Computed values

Calculations on P migration by the interstitial mechanism in Ti2N in P42/mnm (at rest P takes a site of N and pushes that atom out) with PBEsol on rescaled r²SCAN geometries (remark: not checked against measurements; the lowest interstitial has a host atom off its site, which may take a high barrier to reach; in the undisturbed crystal it would dissolve less, bind to vacancies more strongly and perhaps move faster; a lower path may have been missed; reaching this path from the most stable site may cost more) yield an activation barrier for 3D migration neglecting zero-point vibrational energy of 2.83 eV and an Em for 3D diffusion (incl. r2SCAN ZPE) of 2.81 eV.
Calculations on O on As's site next to Si on Ga's site in zinc-blende GaAs in F-43m (in its lowest form at each charge) with HSE06 hybrid DFT yield a P_min (q = 0), lowest principal value of the elastic dipole tensor Pij (P > 0 for expansion) of -16.3 eV, a median of the three elastic dipole tensor eigenvalues for the defect with charge 0 (positive when the crystal tends to expand) of -13.6 eV and a largest principal value of the elastic dipole tensor in charge state 0 (positive for lattice expansion) of -0.1 eV.
With r2SCAN meta-GGA, we obtain for a suspended (010)-oriented film, 1.17 nm in thickness, of nickel monosilicide in Pnma (slab of 7 atomic layers, ordered Cl adlayer (3.5 atoms/nm²) on the top surface, 300 K, transport along [100]) (remark: not checked against measurements) a ballistic conductance per width G/W at -0.2 eV relative to the Fermi level of 7.22 G₀/nm, a ballistic conductance per width G/W at -0.1 eV relative to the Fermi level of 7.65 G₀/nm, a ballistic conductance per width G/W at +0.1 eV relative to the Fermi level of 8.80 G₀/nm and a ballistic conductance per width G/W at +0.2 eV relative to the Fermi level of 8.50 G₀/nm.
Calculations on an O monovacancy complexed with a Ga-for-Al substitution in alpha-aluminium oxide (total magnetic moment 0 μB for q = 0 and 1 μB for q = -1) with DD-r²SCAN (remark: such values missed their lab check) yield a Franck–Condon relaxation energy in charge state 0 after a vertical transition from charge state -1 of 1.76 eV, a Huang–Rhys factor for lattice relaxation after the charge-state change -1 → 0, evaluated in charge state 0 of 41, a ħΩ (charge 0, 0/-1 configuration coordinate) of 37 meV, a Franck–Condon relaxation energy in charge state -1 after a vertical transition from charge state 0 of 1.63 eV, a Huang–Rhys factor for lattice relaxation after the charge-state change 0 → -1, evaluated in charge state -1 of 39 and a ħΩ (charge -1, 0/-1 configuration coordinate) of 35 meV.
Calculations on the gas-phase oxidative addition Mo(EtCp)2 + H2O → MoH(EtCp)2(OH) with transition-state theory with Eckart tunneling on ωB97M-V//ωB97X-D3(BJ) (remark: this method missed its lab check on rates; needs a change of spin, so may be far slower; another path, which needs no crossing of spins, may set the rate; may be far slower at low pressure) yield a decadic logarithm of the infinite-pressure rate coefficient in cm³ s⁻¹ molecule⁻¹ for the singlet route at 100 °C of -23.0, a decadic logarithm of the infinite-pressure rate coefficient in cm³ s⁻¹ molecule⁻¹ for the singlet route at 200 °C of -21.3, a decadic logarithm of the infinite-pressure rate coefficient in cm³ s⁻¹ molecule⁻¹ for the singlet route at 300 °C of -20.1 and a decadic logarithm of the infinite-pressure rate coefficient in cm³ s⁻¹ molecule⁻¹ for the singlet route at 400 °C of -19.2.
Calculations on the elementary step Si3H8(ads) + Br(ads) → SiH3SiH2SiH2(ads) + HBr(ads) on ScSi(010) (Sc/Si termination, axes c < a < b) with harmonic transition-state theory on RPBE//rev-vdW-DF2 (remark: no saddle, and the path may rise further) yield a log10(kf/s⁻¹) at 200 °C, per site at unit coverages of -16.2, a log10(kf/s⁻¹) at 300 °C, per site at unit coverages of -10.7 and a log10(kf/s⁻¹) at 400 °C, per site at unit coverages of -6.8.
With r²SCAN+rVV10 on rev-vdW-DF2 geometries, we obtain for an ordered monolayer of the alcohol C12H26O (R-OH → RO* + H*, R = dodecyl, H* on a surface anion) on bare tetragonal SrTiO3(001), TiO2-ended (remark: not checked against measurements; a small difference, which magnifies errors; at one density or more, protons moved, so the layer isn't quite the equation's product) a reaction energy ΔEr per molecule inserted into the monolayer (from 3.30 to 4.95 molecules/nm², negative if downhill) of -2.2 eV.
With RPBE at r²SCAN's lattice, we obtain for Li on Ga's site in beta-Ga2O3 in C2/m (charge 0, at a 4-fold site of Ga, Cs symmetry) a mean separation of the defect's lithium atom from 4 neighbouring oxygen atoms of 1.868 Å.
Calculations on Ir on Ge's site in Ge4Se3S in P-1 (an ordered alloy, on the 2i site with 1 S + 2 Se neighbours at a mean 2.53 Å) with HSE06 hybrid DFT (remark: a charge may not be stable) yield an emission FWHM at 300 K for electron capture in charge state +1 of 0.31 eV.
Calculations on adsorbed NH on θ-CuAl2(101) with mixed Al/Cu termination with RPBE//rev-vdW-DF2 (remark: the same calculation in rev-vdW-DF2 missed its lab check) yield a formation energy relative to NH3(g) and H2(g) of -0.29 eV.
With r²SCAN+rVV10, we obtain for the F-adatom defect on free-standing monolayer SnSe in the puckered phase (remark: not checked against measurements) a neutral defect formation energy referenced to F2 gas of -2.55 eV.
With DFT (PBEsol), we obtain for the band of the antisymmetric deformation of CH3 bonded to N (mixed with the umbrella of CH3 bonded to N; 12 modes per cell) at the reacting site after the step C-H* + Hf(NMe2)4 → C-Hf(NMe2)3* + HNMe2 on hydrogen-terminated diamond (111) surface with one H on each surface C (lateral cell size 0.9 nm²) (remark: not checked against measurements; the product may have lower forms) an absolute IR intensity A per cell (E-field perpendicular to the surface) of 17 km/mol.
Calculations on the band of the bend of CH bonded to two C and Mo (mixed with the C-C stretch of CH bonded to two C and Mo; the highest in wavenumber of 6 such; one mode per cell) at the reacting site after the step aniline → NHPh* + H* (aniline dissociates at a bond to H) on bare Mo(110) (1.1 nm² cell) with r²SCAN+rVV10 (remark: not checked against measurements; the product may have lower forms) yield an absolute IR intensity A per cell (E-field perpendicular to the surface) of 0.0 km/mol.
Calculations on the aqueous cleavage of the Si-Si bond of Si(SiH3)(OH)2-SiH3 (a cluster model of silicon) by HF (6 further explicit waters, etchant at 1 mol/L, associative path) with ωB97M-V/SMD//B3LYP-D4 (remark: this method missed its lab check) yield a ΔG(separated reactants → reactant complex) at 25 °C of 16.0 kJ mol⁻¹, a free energy of the Si–F bond-forming transition state TS1 relative to the isolated reactants at 25 °C of 53.2 kJ mol⁻¹, a ΔG for forming the first intermediate, an adduct, from the separate reactants at 25 °C of 41.3 kJ mol⁻¹, a free energy of intermediate 2, with the bond cleaved and a new group on the centre, relative to the isolated reactants at 25 °C of 46.5 kJ mol⁻¹ and a ΔG of the product complex vs. separated reactants (25 °C) of -114.4 kJ mol⁻¹.
With LC-ωPBE-D3(BJ)/SMD//B3LYP-D4, we obtain for the aqueous cleavage of the Si-N bond of Si(NH2)3-NH2 (a cluster model of silicon nitride) by H3PO4 (4 further explicit waters, etchant at 1 mol/L, associative path) (remark: this method missed its lab check; in ωB97M-V/SMD it lies below a neighboring minimum, so is no barrier from that side) a G(TS3, H transfer) − G(isolated reactants) at 25 °C of -82.3 kJ mol⁻¹.
Calculations on an O atom (neighbours Zn at 1.98 Å (which has 4 O), Ga at 2.00 Å (5 O), Zn at 2.05 Å (4 O), In at 2.28 Å (6 O)) in amorphous In-Ga-Zn oxide (In:Ga:Zn = 2:1:3) (defect-free, quenched sample 6) with r²SCAN ΔSCF (remark: not checked against measurements; a learned potential made the glass) yield an O 1s XPS binding energy shift vs. the mean over O atoms in the defect-free film of 0.39 eV.
Calculations on the removal of one surface atom as SiS(g) on initially clean Si(100)-p(2×2) with buckled dimers after adsorption of 1.7 S atoms per nm² (lateral cell area of 1.18 nm²) with RPBE//r²SCAN+rVV10 (remark: not checked against measurements; an upper bound) yield a removal energy of the most easily removed site found, with surface species providing any ligands of 3.58 eV.
With LC-ωPBE-D3(BJ)/SMD//B3LYP-D4, we obtain for oxalic acid cleavage of the Ta-O bond in TaO(OH)2-OTaO(OH)2, a cluster model of Ta2O5, in aqueous solution (3 additional explicit H₂O, etchant at 1 mol L⁻¹, path starting with binding of the new group at the metal center) (remark: this method missed its lab check; includes the metal's uptake of water; the metal may hold too few waters; forms with a further bridge, which can be much lower, were left out) a ΔG(separated reactants → reactant complex) at 25 °C of -84.3 kJ mol⁻¹, a free energy of the Ta–O bond-forming transition state TS1 relative to the isolated reactants at 25 °C of -80.8 kJ mol⁻¹, a G(first intermediate) − G(separated reactants) at 25 °C (intermediate with the bond intact and a new non-water group on the metal) of -117.2 kJ mol⁻¹, a Gibbs free energy of TS2 (Ta–O bond formation) relative to the separated reactants at 25 °C of -81.8 kJ mol⁻¹, a ΔG of the second intermediate vs. separated reactants (bond intact, new ligand other than H2O on the metal, 25 °C) of -155.7 kJ mol⁻¹ and a TS3 Gibbs energy vs. free reactants (2 H transfers, 25 °C) of -98.7 kJ mol⁻¹.
Calculations on a lone Ta adatom at a square-microfaceted A step on Ti(0001) with DFT (PBEsol) (remark: the adatom is metastable, as it's lower once it enters or rearranges the surface; the program warned about an electronic state) yield an adsorption energy difference between the foot of the step and the terrace (step minus terrace, negative if the step is favored) of -1.000 eV.
Calculations on an NbOI2-type monolayer of ZrOF2 (in a form with no polar shift, on its own relaxed lattice) with DFT (PBEsol) (remark: not checked against measurements; it has no polar well) yield an energy referenced to the polar configuration of 0.0 meV per 8-atom cell.
Calculations on a Ga atom (bonded to 4 O at 1.85 to 1.86 Å) in amorphous In-Ga-Zn oxide (In:Ga:Zn = 3:1:1) (defect-free, quenched sample 7) with r²SCAN with semicore states (remark: such values missed their lab check; a learned potential made the glass) yield a NQCC C_Q for Ga-71 of -14.9 MHz.
Calculations on a Ta-for-Zr substitution complexed with a Cl-for-O substitution in m-zirconium oxide (charge 0, spin 1, on the O site with 3 Zr at a mean 2.09 Å, about C1 symmetry, nucleus: Zr with 6 O at 2.03 to 2.26 Å and 1 Cl at 2.61 Å, 3.63 Å from the atom with the most spin) with HSE06 hybrid DFT (remark: hardly checked against measurements for such a metal; the isotropic part lacks core polarization) yield an anisotropic component (A∥ − A_iso)/2 of the ⁹¹Zr hyperfine tensor of -0.48 MHz.
Calculations on Zr–O bond cleavage in Zr(OH)2F-OZr(OH)3 (a cluster model of ZrO2) by HF together with H3O⁺ in aqueous solution (3 extra explicit H2O, [preassociated etchant] = 1 M, via initial coordination of the entering group to the metal) with LC-ωPBE-D3(BJ)/SMD//B3LYP-D4 (remark: this method missed its lab check; the change with temperature is unreliable; the metal has fewer neighbors than in many solids, so may react far more easily than its film; the metal may hold too few waters; ωB97M-V's barriers on metals are below measured ones; forms with a further bridge, which can be much lower, were left out) yield a lg(k/s⁻¹) per bond from Eyring theory at 80 °C and c(preassociated etchant) = 1 mol/L of 5.0.
With PBEsol on HSE06 geometries, we obtain for a Sc-for-Si substitution complexed with a P-for-C substitution in 4H-carborundum (4H polytype, charge +1, spin 1/2, on the quasi-cubic site of C and the quasi-cubic site of Si, about Cs symmetry, nucleus: Sc with 4 C at 2.07 to 2.37 Å and 1 P at 2.43 Å, part of the defect, 2.14 Å from the atom with the most spin) a Voronoi atomic spin population ρ of 0.083 electrons.